Simulation summary

| crystal | case | theory | remark | result |
|---|---|---|---|---|
| Si<sub>22</sub>C<sub>22</sub>O<sub>33</sub>H<sub>66</sub> model of organosilicate glass (SiCOH) with a methyl-to-silicon ratio of 1 | one Cl2 molecule | transition-state theory on rev-vdW-DF2 on r2SCAN+rVV10 geometries | not checked against measurements; the glass is a bond-switching model; for the intact gas, which may also react with the glass; uncertain by an order of magnitude or more; a real film may be far more permeable; in some cells what the saddle joins is unconfirmed, or the barrier is only a lower bound for its path, or a lower path may be missing, or one of the path's saddles is unconfirmed, so the barrier may be too low, or the top is approximate, as no saddle converged | log10 of the permeability in mol/(m s Pa) (dilute gas, 25 °C, median over 5 cells) -25.0; log10 of the permeability in mol/(m s Pa) (dilute gas, 200 °C, median over 5 cells) -21.5; log10 of the permeability in mol/(m s Pa) (dilute gas, 400 °C, median over 5 cells) -19.7 |
| La<sub>2</sub>Si<sub>2</sub>O<sub>7</sub> glass | one Ne atom, at one cell's bottleneck, in a ring of 3 La, 1 Si and 4 O atoms, centred 1.3 Å from the nearest atom of the undisturbed glass, closest contact Ne to O 2.42 Å | transition-state theory on r2SCAN+rVV10 | not checked against measurements; a learned potential made the glass; bonds of the glass change; uncertain by an order of magnitude or more; a real film may be far more permeable | log10 of the permeability in mol/(m s Pa) (that cell's, dilute gas, 25 °C) -37.2; log10 of the permeability in mol/(m s Pa) (that cell's, dilute gas, 200 °C) -28.5; log10 of the permeability in mol/(m s Pa) (that cell's, dilute gas, 400 °C) -24.1; log10 of the permeability in mol/(m s Pa) (that cell's, dilute gas, 900 °C) -19.6 |
| B-doped silica glass with B/Si = 4/15 (simulated as Si<sub>30</sub>B<sub>8</sub>O<sub>72</sub>) | one N2 molecule, at one cell's bottleneck, in a ring of 7 Si, 3 B and 10 O atoms, centred 2.42 Å from the nearest atom of the undisturbed glass, closest contact N to B 2.66 Å | transition-state theory on r2SCAN+rVV10 | not checked against measurements; the glass is a bond-switching model; uncertain by an order of magnitude or more; a real film may be far more permeable | log10 of the permeability in mol/(m s Pa) (that cell's, dilute gas, 200 °C) -18.3; log10 of the permeability in mol/(m s Pa) (that cell's, dilute gas, 400 °C) -17.0; log10 of the permeability in mol/(m s Pa) (that cell's, dilute gas, 900 °C) -15.6 |
| Si<sub>4</sub>O<sub>5</sub>N<sub>2</sub> glass | one H2O molecule, at one cell's bottleneck, in a ring of 7 Si, 3 N and 4 O atoms, centred 2.07 Å from the nearest atom of the undisturbed glass, closest contact H to O 1.73 Å | transition-state theory on r2SCAN+rVV10 | not checked against measurements; a learned potential made the glass; for the intact gas, which may also react with the glass; a lower path may be missing; uncertain by an order of magnitude or more; a real film may be far more permeable | log10 of the permeability in mol/(m s Pa) (that cell's, dilute gas, 200 °C) -26.9; log10 of the permeability in mol/(m s Pa) (that cell's, dilute gas, 400 °C) -23.7; log10 of the permeability in mol/(m s Pa) (that cell's, dilute gas, 900 °C) -20.2 |